{"formula": "surface reaction C2H2(ads) + O(ads) → CHC(ads) + OH(ads) on Mo(111)", "xc": "r²SCAN+rVV10//rev-vdW-DF2", "remark": "not checked against measurements", "reaction energy (each species adsorbed separately) [eV]": 0.25}
{"formula": "bond scission of adsorbed CH3CH2C(O)CHCCHC that gives CH3CHC(O)CHCCHC* and H* on ruthenium (0001)", "xc": "RPBE//rev-vdW-DF2", "remark": "not checked against measurements", "reaction energy (each species adsorbed separately) [eV]": 0.02}
{"formula": "methylated amorphous SiO2 (a model of SiOCH), with 2.8 Si-CH3 and 1.4 OH per nm²", "case": "reaction O-H* + RuCp2 → O-Ru(C5H5)* + CpH (RuCp2 = bis(cyclopentadienyl)ruthenium), 1.45 nm² cell", "xc": "ωB97M-V//r²SCAN+rVV10", "remark": "not checked against measurements; one patch of a glass that a learned potential made; the slab may have a lower form", "reaction energy (from the separated reactants to the adsorbed products) [eV]": 0.70, "reaction energy (from the separated reactants to the separated products) [eV]": 2.09, "desorption energy of the gaseous product [eV]": 1.39}
{"formula": "bond scission of adsorbed CHNHC that gives CHNC* and H* on iridium (111)", "xc": "rev-vdW-DF2", "remark": "not checked against measurements", "reaction energy (each species adsorbed separately) [eV]": 0.27}